Computed values

| Crystal | System | Method | Remark | Electronic energy of the sixth intermediate relative to the separated reactants (adduct) [kJ/mol] | Electronic energy of the seventh transition state relative to the separated reactants (Si-N breaks) [kJ/mol] | Electronic energy ΔE of the product complex referenced to the free reactants [kJ/mol] |
|---|---|---|---|---|---|---|
| aqueous reaction Si(NH2)2(OH)-N(SiH3)2 + HF + H3PO4 (Si–N cleavage, silicon nitride cluster model) | associative mechanism, 3 additional explicit waters, preformed etchant complex at 1 mol/L | ωB97M-V/SMD//B3LYP-D4 | this method missed its lab check | -173.1 | -150.0 | -193.9 |